Calculated properties

compound	system	method	remark	segregation energy from the film's middle (negative if favorable) [eV per Zn]
unsupported (101) nanosheet comprising 6 cationic layers of t-ZrO2 (P42/nmc)	Miller indices based on a 3.6 × 3.6 × 5.2 Å unit cell, unpassivated, 1 Zn_Zr + 1 V_O per 45 Å² cell, Zn in the first subsurface cation layer	one-shot HSE06 on r²SCAN+rVV10 orbitals and geometries	the same calculation in r2SCAN+rVV10 missed its lab check; the doped film is only metastable with the dopants in the middle; includes a rearrangement of a face with the dopants in the middle	-1.107